Calculated properties

With ωB97M-V//PBE0-D3(BJ), we obtain for the gas-phase reaction W(CO)5(thf) → W(CO)4(thf) + CO (thf: tetrahydrofuran) (remark: this method missed its lab check) a bond strength as the dissociation enthalpy at T = 298 K of 149.0 kJ/mol, a Gibbs energy change on reaction at 298 K and 1 bar of 105 kJ/mol, a Gibbs energy change on reaction at 500 K and 1 bar of 73 kJ/mol and a Gibbs energy change on reaction at 700 K and 1 bar of 41 kJ/mol. With DD-RSH-CAM, we obtain for an interstitial Mo atom (Moᵢ) in cubic boron phosphide (remark: a lower state may be missing; less sure for a partly filled d or f shell; a charge may not be stable; this method missed its lab check) a trap level E_t − E_v (2+/+) of 0.10 eV and a trap depth E_c − E_t (2+/+) of 1.85 eV. Calculations on the band of the symmetric Si-H stretch of SiH3 bonded to Si (one mode per cell) at the reacting site after the step SiH4(g) → SiH3* + H* (at two neighbouring top atoms (bare Si and bare Si)) on otherwise hydrogen-terminated Si(111) surface (1.2 nm² cell) with DFT (PBEsol) (remark: not checked against measurements; the product may have lower forms) yield an integrated IR absorption intensity per cell, polarised along the surface normal of 20 km/mol. Calculations on polar orthorhombic (Pca21) Hf0.5Zr0.5O2 with Al on 6.25% of the cation sites and W on 3.12% of the cation sites (stress-free, one quasi-random Zr15Hf14Al2WO64 cell) with DFT (r2SCAN) (remark: not checked against measurements) yield an a-axis lattice parameter of 5.303 Å, a b-axis lattice constant of 5.018 Å and a c lattice parameter of 5.064 Å.